Computed values

Lu1 Se2 (space group P4/nmm) by HSE06 -> theoretical band gap E_g 0.00 eV
Cd1 Co1 In1 Ni1 (space group F-43m) by HSE06 (remark: not the ground state) -> theoretical band gap E_g 0.00 eV
Au1 Mg1 Pt1 Ta1 (space group P4mm), (1+1) SL by HSE06 -> theoretical band gap E_g 0.00 eV
Mo2CoNi (space group I4/mmm) by LDA -> theoretical band gap E_g 0.00 eV